{"compound": "TiPo", "space_group": "No. 194", "system": "(11-20) face, 3.7 Å slab", "method": "hybrid DFT (HSE06)", "calculated VBM–CBM gap [eV]": 0.00}
{"compound": "Li2ThBr6", "space_group": "No. 162", "system": "nanosheet, 2 ML", "method": "MVS", "calculated VBM–CBM gap [eV]": 4.79}
{"compound": "Sc2Sb2SeS", "space_group": "No. 99", "method": "LAK", "calculated VBM–CBM gap [eV]": 0.00}
{"compound": "FeRh3Al2", "space_group": "P4/mmm", "system": "(101) surface, 8.4 Å film", "method": "DFT (r2SCAN)", "calculated VBM–CBM gap [eV]": 0.00}
{"compound": "Ti3Cr2N5", "space_group": "No. 71", "method": "MS-PBEl", "calculated VBM–CBM gap [eV]": 0.00}
{"compound": "FeNiSe4", "space_group": "C2/m", "method": "HSEsol", "calculated VBM–CBM gap [eV]": 0.00}
{"compound": "Sr2CeO4", "space_group": "Pbam", "system": "(010) surface, 15.4 Å film", "method": "hybrid DFT (HSE06)", "calculated VBM–CBM gap [eV]": 3.97}
{"compound": "Au2Cu3InSn6", "space_group": "R-3", "system": "(11-20) surface, 3.7 Å film", "method": "hybrid DFT (HSE06)", "calculated VBM–CBM gap [eV]": 0.00}